First-principles data

Within r2SCAN meta-GGA, orthorhombic Mg5In4Sn2 (Pbam) is found to have a distance between the nearest indium and tin atoms of 3.03 Å, a distance between the nearest magnesium and tin atoms of 3.04 Å and a distance between the nearest magnesium and indium atoms of 3.10 Å.

Within r2SCAN+rVV10, Rb2CdBr2Cl2 (I4/mmm) is found to have a mean atomic volume of 32.4 Å³/atom.

Within r2SCAN meta-GGA, tetragonal MgZr4Ru5 (P4/mmm) is found to have a formation energy of -0.59 eV per atom.

triclinic FrAmW2O8 (P-1) was studied in r2SCAN+U, where its E above hull equals 15 meV per atom and its crystallographic density Dx equals 9.14 g/cm3.

triclinic RbAuSiH6 (P1) was studied in r2SCAN + spin-orbit coupling, where its valence-band spin splitting Δv equals 3 meV, its valence-band spin-splitting coefficient α equals 0.07 eV Å and its magnitude of the conduction-band spin splitting equals 100 meV.

Within r2SCAN+rVV10 shifted to the HSE06 gap, C7H4AgBrO3 (P21/c) is found to have a refractive index n at 10° from [100] (λ = 589 nm) of 1.69, an index of refraction along b at a wavelength of 589 nm of 2.07 and a 589 nm index of refraction with vibration direction nearly normal to (001) of 2.08.

cubic LiIrIn2 (Fm-3m) was studied in r2SCAN meta-GGA, where its N(EF) including spin-orbit coupling equals 0.36 per eV per atom.

Within r2SCAN meta-GGA, cubic V6MnGe (Pm-3) is found to have an average Bader charge of V of 0.41 e, an average Bader charge of Mn of -1.05 e and an average Bader charge of Ge of -1.42 e.

rhombohedral CsScSe2 (R-3m) was studied in HSE06 hybrid DFT, where its theoretical direct band gap equals 2.93 eV, its theoretical SOC-corrected band gap equals 2.00 eV and its theoretical direct gap Eg,dir with spin-orbit coupling included equals 2.77 eV.

trigonal PdAuGe2 (P-3m1) was studied in r2SCAN meta-GGA, where its Pd 4d electron count per atom (filled states) equals 9.2, its occupied Pd 4d band center relative to the Fermi level equals -3.77 eV, its Au 5d electron count per atom (filled states) equals 9.5, its occupied Au 5d band center relative to the Fermi level equals -5.35 eV, its Ge 4s electron count per atom (filled states) equals 1.6 and its occupied Ge 4s band center relative to the Fermi level equals -8.59 eV.

monoclinic Ti2TaW6 (C2/m) was studied in r2SCAN meta-GGA, where its distance between the nearest titanium and tungsten atoms equals 2.72 Å, its distance between nearest tungsten atoms equals 2.72 Å and its distance between the nearest tantalum and tungsten atoms equals 2.74 Å.

Within r2SCAN meta-GGA, rhombohedral Hf4ZnC2N (R-3m) is found to have a principal EFG component Vzz at the N site of -0.79 ×10²¹ V/m², an asymmetry parameter of the electric field gradient at N of 0.00, an absolute value of the nuclear quadrupole coupling constant of nitrogen of 0.388 MHz and a maximum nitrogen nuclear quadrupole resonance (NQR) frequency of 0.291 MHz.

tetragonal PtAgAu6 (P4/mmm) was studied in r2SCAN meta-GGA, where its hyperbolic bandwidth equals 0.00 eV and its average interband ε₂ between 800 and 2500 nm equals 31.

Within r2SCAN+rVV10, monoclinic C13H13NO2 (Cc) is found to have a formation energy of -0.13 eV per atom.

tetragonal CoNiPt2 (P4/mmm) was studied in r2SCAN meta-GGA, where its plasma energy ħω_p equals 6.42 eV, its Fermi-surface rms average of vF equals 5.39 ×10⁵ m/s, its ρλ equals 7.93 ×10⁻¹⁶ Ω m², its minimum plasma energy ħω_p equals 6.01 eV, its maximum plasma frequency equals 6.61 eV and its product of bulk resistivity and mean free path (ρ0λ) along the optimal axis equals 7.41 ×10⁻¹⁶ Ω m².

orthorhombic C6H6N4NiS2 (P212121) was studied in HSE06 hybrid DFT, where its theoretical E_gap equals 3.83 eV.